DFT results

a-SiO2 with F at an areal density of 4.1 × 10¹⁴ cm⁻², etch step (*O)3SiF + H2O(g) → (*O)2SiF(OH) + *OH (H2O breaking the Si-O back bond), at the Si that starts bonded to F at 1.56, O at 1.61, O at 1.62 and O at 1.64 Å, whose 1.62 Å bond breaks, 1.45 nm² cell | r²SCAN+rVV10 (remark: one patch of a glass that a learned potential made; one site of one small amorphous model; the surface is metastable, as it has a lower form; charges from the smooth valence density) | Bader charge of the reacting Si atom at the transition state 3.25 e | Bader charge of the reacting H atom at the transition state 0.68 e
β-Ga2O3 (010) surface without adsorbates, Cl atom (in BCl2; bonded to B) of reacted BCl3 (split into BCl2 (on Ga and O) and Cl (on Ga)), coverage 0.73 per nm² | r²SCAN on r²SCAN+rVV10 geometries (remark: the surface is metastable, as it has a lower form; other products may be lower) | Bader charge of Cl (ground state) -0.70 e | Bader charge of Cl (with the core hole, counting its charge) 0.05 e | adsorbate's gain of Bader electrons with the core hole (which overstates the charge transfer) 0.19
H-terminated Ge(100)-(2×1) (one H per dimer atom), band of the symmetric N-C stretch of CH3 bonded to N (one mode per cell) at the reacting site after the step Ge-H* + SiMe3(NMe2) → Ge-NMe2* + SiHMe3, 1.3 nm² cell | rev-vdW-DF2 (remark: the product may have lower forms) | harmonic wavenumber 927 cm-1
perovskite SrTiO3 with 2 Na for Sr and 1 O vacancy in 8 formula units, lowest arrangement found, stress-free, space group Pm, pseudocubic axes a ≤ b ≤ c | DFT (LDA) (remark: not checked against measurements; the cell is polar, so this may be a frozen ferroelectric's response; its symmetry isn't settled; omits the quantum motion that keeps real SrTiO3 non-polar; includes local shifts around the defects) | ionic polarization from formal charges 7.5 μC/cm²